Crystal, Space group, System, Functional, Remark, Result
Nb₂O₅(010), #59, 12.8 Å thick layer, PET-OMat-S (machine-learned potential), -, surface energy 0.6 J/m^2
HfSn₃S₈, #10, "As-for-S substitution (site 2 of 4), x_As = 6.25%", HSE06 hybrid DFT, "doubtful: the moment doesn't fit the electron count, so bands are partly filled on this k-mesh", theoretical electronic gap between occupied and empty levels 0.000 eV; total magnetic moment per cell 1.24 μ_B; highest spin magnetic moment among all atomic sites 0.362 μ_B